Simulation summary

HSE06 gives tetragonal lanthanum nickel rhodium antimonide LaNiRhSb2 (P4/nmm) a calculated E_gap of 0.00 eV.

r2SCAN+rVV10 shifted to the HSE06 gap gives triclinic C10H14O5 (P-1) a long-wavelength refractive index of 1.64, a high-frequency dielectric constant ε∞ of 2.70, an index of refraction at 589 nm of 1.67, a long-wavelength birefringence of 0.292, an optical anisotropy Δn (589 nm) of 0.323 and an Abbe coefficient of 34.